Calculated properties

According to our DFT code (r²SCAN), cubic BN:Be (N_Be = 10^18.5 cm⁻³, T_growth = 1500 °C, anion share = 1) has a log10 p (cm^-3) of 17.82, a log10 dopant solubility [cm^-3] of 19.46 and a supersaturation of the dopant of -0.663 eV.

At the hybrid DFT (HSE06) level, TmS2 (P21/c) (remark: 4f levels left out) shows a computed energy gap of 1.03 eV.

At the DFT code (r²SCAN) level, a crystal of GaAs with beryllium doping of 10^16.4 per cm³, thermally annealed at 400 °C following 500 °C growth at anion share 0.7 under hydrogen at 10^−1 bar (remark: in holes, at the solubility limit) shows a log10 doping limit (cm⁻³) of 20.14.

At the DFT (r2SCAN) level, Gd2PtAl4Si2 (I4/mmm, #139) shows a ρ of 6.52 g/cm^3, a formation energy with respect to competing phases of 4 meV per atom, a cohesive energy of 4.94 eV/atom and a total density of states (TDOS) at EF of 0.34 per eV per atom.

At the DFT (r2SCAN) level, a (10-12)-oriented YAgSn surface (P63mc, #186) shows an E_surf of 1.12 J/m^2.

At the hybrid DFT (HSE06) level, La2O2Se (P-3m1, #164) shows a computed energy gap of 3.38 eV.

According to VASP (PBE, half hole), NC–Si–O–Si–Cl dimers at +1.5% strain has a nitrogen 1s binding-energy shift ΔEB of -1.08 eV and a ΔEB(Si 2p) of the right atom of 1.56 eV.

According to HSE (33% exact exchange), SnS:Na (35% SnSe, [Na] = 10^18.62 cm⁻³, growth temperature 200 °C, anion share 1) has an acceptor binding energy of 0.00196 eV.

According to DFT (r2SCAN), ErCr4Ga4Al4 (I4/mmm, #139) (remark: 4f moments left out) has a net magnetic moment μ of 0.00 μB/atom.

According to hybrid DFT (HSE06), Ge has a computed smallest direct gap of 0.88 eV.

According to DFT (PBE), B1 LaP has a net magnetic moment μ of 0.00 μB/atom.

According to our DFT code (PBEsol), SiO2: α-quartz with 1 F and 2 H added, in charge state −1, structure 55d7df has a net change in energy since the start of -0.56 eV.

According to r²SCAN+rVV10, the (100) surface of TiPtIn (F-43m) has an E_surf of 1.56 J/m^2.

At the r²SCAN+U level, the point defect V_O^{0} in manganosite (MnO) (O-rich) shows a formation energy of 5.29 eV.

At the RPBE level, a (1 1 1)-oriented Ag surface shows an energy of sulfur adsorption with the revised Perdew–Burke–Ernzerhof (RPBE) functional of -0.02 eV.

At the hybrid DFT (HSE06) level, ThZrIr2Sb2 (I-42d, #122) shows a computed smallest direct gap of 1.70 eV.

According to DFT (r2SCAN), ZrReSi (P-62m, #189) has a computed energy gap of 0.00 eV.

At the DFT (r2SCAN) level, the (010) surface of NbNiB (Cmcm) shows an E_ads(H) from r2SCAN of -0.86 eV, an adsorption energy of CH3 calculated with the r²SCAN functional of 0.09 eV and a ΔE(H*) − ΔE(CH3*) computed with r2SCAN of -0.95 eV.

According to DFT (r2SCAN), BaIrB (P63/mmc, #194) has a cell volume per atom of 20.0 Å³/atom.

According to PBE0, Bi2Si6O15 (P63/m, #176) has a computed energy gap of 7.07 eV.

According to r²SCAN+rVV10, Li2ZrI6 (R-3, #148) has a net magnetic moment μ of 0.00 μB/atom.

At the PBE bands matched to HSE06, with golden-rule ionisation and PBE phonon scattering in an energy-diffusion equation level, a 3 × 10¹⁶ cm⁻³ doped, 0.6 µm thick GaAs layer shows an electric field at αp = 10⁴ cm⁻¹ of 0.296 MV/cm.

According to DFT (PBE), a (10-10)-oriented Nb3S4 surface (P63/m, #176) has an E_surf of 0.71 J/m^2.

At the VASP (mBJ) level, 1.7 µm of In4AsP3, doped to 1e15 cm⁻³ shows a reverse breakdown voltage of 70.0 V, a log₁₀ J_tun at breakdown of -13.7 A/cm², an electron impact ionization threshold of 3.18 eV and a drift velocity of electrons at breakdown of 0.521 10⁷ cm/s.